Computed values

trigonal BaMnP₂Se₈ (P3̄) | DFT (PBEsol) (remark: doubtful: the gap is so narrow that the bands may be crossed or inverted) | calculated bandgap energy: 0.13 eV